DFT results

According to TASK, the H interstitial near the amorphous Al$_{2}$O$_{3}$/bixbyite In$_{2}$O$_{3}$(001) interface (2.6 Å into the bixbyite In2O3 from interface 2, bonded to 1 O at charge +1, bonded to 1 Al + 1 In at charge -1) (remark: one site in one model; one charge is only metastable; not converged with the cell's size; its depth differs with its charge; the same calculation in HSE06 missed its lab check) has a +1/-1 thermodynamic transition level with respect to the VBM of bixbyite In$_{2}$O$_{3}$ of 2.78 eV.